Calculated properties

crystal  symmetry  system  method  remark  result
Si-N cleavage by F⁻(aq) + NH$_4$⁺(aq) in SiF$_3$-N(SiH$_3$)$_2$ (SiN cluster model)  -  associative route in 1 M pre-associated etchant with 3 extra explicit solvent waters  PBE0-D3(BJ)/SMD//B3LYP-D4  this method missed its lab check  ΔG$_{RC}$ relative to isolated reactants (T = 25 °C) 36.0 kJ/mol; free energy of intermediate 1 (adduct) at 25 °C with respect to the separated reactants -26.7 kJ/mol; Gibbs free energy change ΔG on going from the separated reactants to the second TS (Si–O bond formation) at 25 °C 5.2 kJ/mol; Gibbs energy ΔG of the 2nd intermediate (addition complex) relative to the infinitely separated reactants at 25 °C 0.5 kJ/mol; free energy of the third activated complex (H transfer) relative to the sum of the individual reactant free energies at 25 °C 11.8 kJ/mol; G$_{rel}$ of the 3rd intermediate (adduct, T = 25 °C, zero at isolated reactants) 3.8 kJ/mol
the gas-phase ion-pair formation e⁻ + AsH2(iPr) → AsH2⁻ + iPr⁺ + e⁻  -  -  ωB97M-V//ωB97X-D3(BJ)  not checked against measurements  thermodynamic threshold energy at 0 K 8.48 eV
sapphire (Al$_2$O$_3$)  -  interstitial tungsten atom  G₀W₀@r2SCAN + r2SCAN relaxation energies  a lower state may be missing; spin-orbit coupling matters here, and is left out; less sure for a partly filled d or f shell; an unsure finite-size correction; the host's gap may be too narrow; the guest may have taken a host atom's site; not converged with the cell's size; not checked against measurements  E(+5/+6) - E$_{VBM}$ 1.82 eV
Ru(C2H5)Cp(CO) adsorbed on Ru(10-15)  -  -  rev-vdW-DF2  -  shortest bond from adsorbate Ru to surface Ru 2.55 Å; d(C_ads–Ru_surf), shortest 2.02 Å; d(H_ads–Ru_surf), shortest 1.90 Å; longest ruthenium-carbon bond length in the adsorbate 2.43 Å; longest carbon-hydrogen bond length in the adsorbate 1.17 Å; maximum C–C bond distance in the adsorbate 1.53 Å
YRe4Si2  P42/mnm  r2SCAN structure  PBEsol  -  specific Sharvin conductance, (001) plane 0.615 ×10¹⁵ S/m²; specific Sharvin conductance, (100) plane 0.398 ×10¹⁵ S/m²; specific Sharvin conductance, (110) plane 0.381 ×10¹⁵ S/m²; specific Sharvin conductance, (101) plane 0.592 ×10¹⁵ S/m²; specific Sharvin conductance, (111) plane 0.566 ×10¹⁵ S/m²
Si(100)-(2×1):H with one H per dimer atom  -  reaction Si-H* + Ge2H6 → Si-GeH2(GeH3)* + H2, surface cell area 1.18 nm², p = 10 Pa  transition-state theory on rev-vdW-DF2//r2SCAN+rVV10  this method missed its lab check on sticking probabilities; an upper limit; with estimated vibrations  log10(r$_{net}$ / s⁻¹) per site at 150 °C, competing reactions neglected -19.5; log10(r$_{net}$ / s⁻¹) per site at 250 °C, competing reactions neglected -15.6; log10(r$_{net}$ / s⁻¹) per site at 350 °C, competing reactions neglected -12.9; log10(r$_{net}$ / s⁻¹) per site at 450 °C, competing reactions neglected -10.9
gas-phase EI fragmentation pathway TaFCl$_3$ + e⁻ → TaFCl$_2$ + Cl⁺ + 2e⁻  -  -  r2SCAN-D4//ωB97X-D3(BJ)  not checked against measurements; a ground state's spin is unsure  thermodynamic threshold energy at 0 K 17.42 eV
amorphous-phase In$_2$O$_3$  -  In atom (bonded to 6 O; 2.66 Å from the defect) at an O vacancy (charge +2; the missing O was bonded to 4 In; nearest metals In at 2.0 Å, In at 2.4 Å, In at 2.5 Å, In at 2.7 Å and In at 3.2 Å)  r2SCAN  not checked against measurements; a learned potential made the glass; includes a lasting rearrangement of the glass; without the cell's charged background, about 0.2 eV higher per unit of positive charge; with the core hole its sign may differ  In 1s binding energy shift without final-state effects, relative to the In average in the defect-free film 0.41 eV; In 1s binding energy shift without final-state effects, relative to the same atom in the absence of the defect 0.07 eV
4H-SiC  P63mc  O on C's site next to interstitial F, 4H polytype, charge 0, spin 1/2, on the quasi-cubic site of C, about Cs symmetry, nucleus: Si with 4 C at 1.89 to 1.90 Å, 3.3 Å from the atom with the most spin  PBEsol on HSE06 geometries  -  net spin within the atom's Voronoi cell 0.018 electrons
rutile SnO$_2$  -  ruthenium on the tin site  HSE06  less sure for a partly filled d or f shell; the host's gap may be too narrow  E(0/+1) - E$_{VBM}$ 1.34 eV; E$_{CBM}$ - E(0/+1) 1.52 eV
FE KNbO$_3$ (tetragonal, P4mm, (001) orientation) contacted on both sides by TiC(001) electrodes shorted together  -  16 cation planes thick, ending in NbO2 below and KO above, rock-salt TiC strained to fit the film, abrupt single-domain model, polarized toward the top interface  PBEsol on r2SCAN+rVV10 geometries  the same calculation in HSE06 missed its lab check; the electrode is strained by up to 8.1%; sensitive to the k-mesh; carriers spilled into the film in r2SCAN+rVV10, so barriers and fields reflect a pinned band edge, not the interface  electron Schottky barrier height with polarization pointing away from the interface 0.02 eV; φ$_{Bn}$ at the interface where P points from the film into the electrode -0.52 eV; hole injection barrier at the electrode from which the polarization points away 1.53 eV; hole barrier height for polarization directed toward the interface 2.06 eV
La-incorporated HfO$_2$/SiO$_2$ on Si(001)  -  Si dangling bond (backed by two Si and one O) (charge -1; 0.2 Å into the Si from the Si/SiO2 interface at the channel's upper face; nearest its centre are Si at 0.0 Å, O at 1.7 Å and Si at 2.4 Å) in a stack  PBEsol on HSE06 geometries  atoms' shifts narrowly missed their lab check; one small model of the interface  defect-induced Si 2p core-level binding energy shift (initial-state approximation, single atom at 4.1 Å from the defect centre, lower-valued of 2 groups there) -0.29 eV; defect-induced chemical shift of the silicon 2p binding energy (initial state, one atom, higher-valued of 2 environments at 4.1 Å from the defect centre) -0.10 eV
SiHF adsorbed on Ni/Si-terminated NiSi(010) (axes b < a < c)  -  -  rev-vdW-DF2  this method missed its lab check  formation energy (gas-phase references: HF, SiH$_4$, H$_2$) -2.24 eV
charge-compensated Fe-doped tetragonal ZrO$_2$ (P42/nmc) with Fe on 6.25% of cation sites and vacancies on 1.56% of O sites  -  stress-free, Zr$_{30}$Fe$_2$O$_{63}$ SQS supercell, one configuration  HSE06  not checked against measurements  shortest pseudocubic lattice parameter 5.073 Å; intermediate edge length of the pseudocubic cell 5.074 Å; largest of the three pseudocubic cell lengths 5.193 Å
nitrogen incorporated in place of oxygen in an amorphous oxide of In, Ga and Zn in the atomic ratio 2:1:3  -  n-type limit (E$_F$ at the CBM), references ½N$_2$ and ½O$_2$  r2SCAN  a learned potential made the glass; not checked against measurements, and a related check on crystals missed; a single hole may be bound too weakly  site-to-site standard deviation of the formation energy in charge state 0 0.17 eV
Ta$_2$Be  I4/mcm  -  HSE06  not checked against measurements  (ρ₀λ)_a, constant mean free path 15.5 ×10⁻¹⁶ Ω m²; c-axis ρ₀λ figure of merit in the constant-mean-free-path approximation 10.3 ×10⁻¹⁶ Ω m²; (ρ₀λ)_avg, average over transport directions, constant mean free path 13.3 ×10⁻¹⁶ Ω m²